Computed values

Within PBE+D3, ordered Sr₀.₅Ca₀.₅O (P6̄m2) (uniaxially strained by -1% along [11̄00]) is found to have a hole mass (harmonic mean over directions) of 0.794 m_e, an energy relative to the unstrained cell of 0.665 meV/atom and a uniaxial stress, positive in tension of -1.368 GPa.

Within DFT (PBE), TiMoN2 (P-3m1) (on the lattice of ZrMoN2) is found to have a mean Fermi velocity of 3.206 10⁵ m/s.

Within GFN1-xTB (tight binding), ordered GaAs₀.₂₅P₀.₇₅ (P4̄3m) (uniaxially strained by -2.4% along [110]) is found to have an energy relative to the unstrained cell of 4.145 meV/atom and a uniaxial stress, positive in tension of -2.478 GPa.

Within TPSS, ordered Zr₀.₅Hf₀.₅H (Pmm2) (lattice parameters set to ZrTiH₂ values) is found to have a density of states within about 0.4 eV of the Fermi level of 0.460 states/eV per atom.

Hf₂Ti₃Mo₃N₈ (Pm) (at p = 15 GPa) was studied in SevenNet-l3i5 (machine-learned potential), where its volume equals 10 Å³/atom.

TaW₂Mo₃C₆ (P3m1) was studied in r2SCAN meta-GGA, where its density of states within about 0.4 eV of the Fermi level equals 0.267 states/eV per atom.

SnGeSSe (Pm) (+3% biaxial strain in the (001) plane, other dimensions held) was studied in DFT-LDA (remark: doubtful), where its mean electron effective mass equals 0.49 m_e.

Lu2FeCoC2 (Pmmm) (-1.2% biaxial strain in the (100) plane) was studied in DFT (PBEsol), where its net magnetic moment equals 0.2 μB/atom.

Within r2SCAN meta-GGA, ordered Al₀.₅Ga₀.₅N (P3m1) is found to have a mean electron effective mass of 0.24 m_e.

Within PBE+U, GdFeB₄ (Pbam) is found to have a largest spin moment on one atom of 6.870 μB.

Within r2SCAN meta-GGA, a sheet of TiBr2 (+1.2% uniaxial strain along a shortest lattice vector) is found to have an ionization energy of 4.6 eV.

Within rigid-ion Morse (force field), ordered Sn₀.₅Si₀.₅O₂ (C2) (-3% biaxial strain parallel to (001)) (remark: doubtful: it relaxed to a cell whose proportions differ from the given one's by over 8%) is found to have a volume of 20 Å³/atom.

yttrium sesquioxide (P3̄m1) (lattice parameters set to La₂O₃ values) was studied in PW91, where its computed smallest direct gap equals 3.351 eV. In the lab, unstrained Y2O3 (Ia-3) shows a band gap of 5.6 eV (approximate value).

Within optB88-vdW, ordered W₀.₂₅Mo₀.₇₅Se₂ (Pmm2) (-0.75% biaxial strain parallel to (010)) is found to have a computed smallest direct gap of 1.140 eV.

Within LDA (VWN), gamma-dinickel orthosilicate (NM calculation) (remark: doubtful: it includes the strain energy of another functional's geometry) is found to have an energy relative to the ferromagnetic start of 514.0 meV per Ni atom.

ordered InSe₀.₅S₀.₅ (P6̄m2) (+1.5% biaxial strain parallel to (0001)) was studied in PBE+D3(BJ), where its strain normal to the (0001) plane equals -1.045 %.

PtSSe (P3m1) was studied in PBE+D3(BJ), where its density equals 8.597 g/cm³, its mean distance to the nearest neighbour equals 2.457 Å, its lattice constant a equals 3.640 Å, its lattice constant c equals 10.30 Å and its mean distance from the Pt site to its 6 nearest neighbours equals 2.457 Å.

tetragonal lanthanum oxide fluoride (uniaxially strained by -1.2% along [110]) was studied in DFT (PBEsol), where its energy relative to the unstrained cell equals 1.433 meV/atom and its uniaxial stress, positive in tension equals -2.219 GPa.

Within MACE-MPA-0 (machine-learned potential), Ni7Al2Si2 (P-6m2) is found to have a shear modulus (Hill average) of 62.63 GPa, a Young's modulus (Hill average) of 166.8 GPa, an elastic constant C11 of 277.8 GPa, an elastic constant C12 of 179.5 GPa, an elastic constant C13 of 75.94 GPa and an elastic constant C33 of 279.9 GPa.

TiSiC₂ (P3m1) was studied in HSE06 hybrid DFT, where its computed smallest direct gap equals 1.673 eV.

AuAgPb₂ (Fm3̄m) was studied in DFT (PBE), where its lowest optical phonon at the zone centre (negative if imaginary) equals 48.98 cm⁻¹.

Nb₂W₂S₅Se₃ (P3m1) was studied in DFT-LDA (remark: doubtful), where its density of states within about 0.4 eV of the Fermi level equals 0.377 states/eV per atom.

LiCrRu₂ (Fm3̄m) was studied in r2SCAN meta-GGA (remark: without LO-TO splitting), where its highest zone-center phonon frequency equals 517 cm-1.

A two-dimensional structure of BiSbSeTe₂ (uniaxial strain of +1.6% in the sheet plane, transverse to the shortest primitive vector) was studied in DFT (PBE), where its mean electron effective mass equals 0.10 m_e.

Within DFT (PBE), a two-dimensional structure of VSeTe (ε_xx = +3%, other strain components zero, x ∥ shortest lattice vector) (remark: doubtful: the gap is so narrow that the bands may be inverted) is found to have a mean electron effective mass of 0.55 m_e.

Within DFT (PBEsol), ordered Hg₀.₈Zn₀.₂Se (R3m) (+1% biaxial strain parallel to (0001)) is found to have a volume of 28 Å³/atom.

Ba2HfReO6 (P4/mmm) (+1.12% shear strain between [110] and [001]) was studied in PW91, where its density of states within about 0.2 eV of the Fermi level equals 0.263 states/eV per atom, its energy relative to the unstrained cell equals 0.460 meV/atom and its shear stress equals 0.939 GPa.

Within r2SCAN meta-GGA, a sheet of In3GaSe3S (+0.75% biaxial strain in its plane) is found to have a computed band gap of 1.9 eV.

Within DFT-LDA, HfSi3O8 (Immm) (remark: doubtful: it includes the strain energy of another functional's geometry) is found to have a formation energy of -3.2 eV/atom.

Within DFT (PBEsol), CrFe₂Al (Fm3̄m) is found to have a volume of 11 Å³/atom.

Within DFT-LDA, BaPbHf₂O₆ (P4/mmm) ((001) biaxial strain, ε_∥ = -3%, ε_⊥ = 0) is found to have an energy relative to the unstrained cell of 41.48 meV/atom and a mean in-plane stress, positive in tension of -17.38 GPa.

lutetium tetraboride (P4/mbm) was studied in r2SCAN meta-GGA, where its density equals 7.412 g/cm³, its mean distance to the nearest neighbour equals 1.877 Å, its lattice constant a equals 7.020 Å, its lattice constant c equals 3.968 Å and its mean distance from the Lu site to its 18 nearest neighbours equals 2.785 Å. When it is measured, the density is 7.37 g/cm³ (X-ray lattice parameters) and a = 6.983 Å (UB4 type).